| Compound | Case | Functional | Remark | Result |
|---|---|---|---|---|
| the gas-phase reaction Si(CH3)2(N(CH3)2)2 + HOSiH2OSiH2OH → Si(CH3)2(N(CH3)2)(OSiH2OSiH2OH) + HN(CH3)2 | second reactant: a molecular model of a pair of neighbouring silanols; surface modeled: silica | PW6B95-D3(BJ)//ωB97X-D3(BJ) | not checked against measurements | reaction enthalpy at 298 K -93.5 kJ/mol |
| the gas-phase reaction Si(OCH3)3(CH2CH2CH3) + Si(OH)3(Si(OH)3) → Si(OCH3)2(Si(OH)3)(CH2CH2CH3) + Si(OH)3(OCH3) | second reactant: a molecular model of an oxygen vacancy, which is an Si-Si bond; surface modeled: silica | ωB97M-V//ωB97X-D3(BJ) | not checked against measurements | reaction enthalpy at 298 K -1.3 kJ/mol; Gibbs energy of reaction at 100 °C and 1 bar -1.8 kJ/mol; Gibbs energy of reaction at 200 °C and 1 bar -2.0 kJ/mol; Gibbs energy of reaction at 300 °C and 1 bar -2.1 kJ/mol; Gibbs energy of reaction at 400 °C and 1 bar -2.4 kJ/mol |
| gas-phase reaction Hhfac → CF3C(OH)CHCO + CF3 | Hhfac: hexafluoroacetylacetone (enol), hfac: hexafluoroacetylacetonate | r²SCAN-D4//PBE0-D3(BJ) | not checked against measurements | reaction enthalpy at 298 K 347.5 kJ/mol |
| gas-phase reaction Al(Me-amd)(CH3)2 → AlH(CH3)2 + CH3NC(CH3)NCH2 | Me-amd: N,N'-dimethylacetamidinate | optB88-vdW//PBE0-D3(BJ) | the same calculation in ωB97M-V missed its lab check | reaction enthalpy at 298 K 302.0 kJ/mol |
| the gas-phase reaction Al(EtCp)Cl2 → AlCl2 + EtCp | - | RPBE//PBE0-D3(BJ) | not checked against measurements | reaction enthalpy at 298 K 257.2 kJ/mol |
| gas-phase reaction MoOF4 + C6H5OH → Mo(OC6H5)(OH)F4 | second reactant: a molecular model of a phenolic hydroxyl; surface modeled: an oxidised carbon mask, or a resist | r²SCAN-D4//ωB97X-D3(BJ) | not checked against measurements | reaction enthalpy at 298 K -12.3 kJ/mol |
| gas-phase reaction HfCp2Cl2 + Si(OH)(NH2)3 → Hf(OSi(NH2)3)Cp2Cl + HCl | second reactant: a molecular model of a silanol on nitride; surface modeled: silicon nitride | r²SCAN-D4//ωB97X-D3(BJ) | not checked against measurements | reaction enthalpy at 298 K 7.5 kJ/mol |
| gas-phase protolysis Ir(acac)(CO)2 + HN(CH3)2 → Ir(N(CH3)2)(CO)2 + Hacac | Hacac: acetylacetone (enol), acac: acetylacetonate | PW6B95-D3(BJ)//ωB97X-D3(BJ) | the same calculation in ωB97M-V missed its lab check on transition metals' reaction enthalpies | reaction enthalpy at 298 K 120.2 kJ/mol |
| gas-phase reaction MeCpH → cyclo[C(CH2)CHCHCHCH] + H2 | MeCpH: 1-methylcyclopentadiene | CCSD(T)//PBE0-D3(BJ) | not checked against measurements | reaction enthalpy at 298 K 117.0 kJ/mol |
| gas-phase formation of Al(C2H5)2(CH3O) and C2H6 from Al(C2H5)3 and CH3OH by protonolysis | - | PBE0-D3(BJ)//ωB97X-D3(BJ) | - | reaction enthalpy at 298 K -147.0 kJ/mol |
| bimolecular gas-phase addition step SiH4 + RuO4 → RuO2(SiH3O)(OH) | - | CCSD(T)//ωB97X-D3(BJ) | not checked against measurements | reaction enthalpy at 298 K -275.3 kJ/mol |
| the gas-phase reaction Ga(NEt2)3 → Ga(NHEt)(NEt2)2 + C2H4 | - | ωB97M-V//PBE0-D3(BJ) | not checked against measurements | reaction enthalpy at 298 K 75.5 kJ/mol; Gibbs energy of reaction at 298 K and 1 bar 25 kJ/mol; Gibbs energy of reaction at 500 K and 1 bar -11 kJ/mol; Gibbs energy of reaction at 700 K and 1 bar -46 kJ/mol |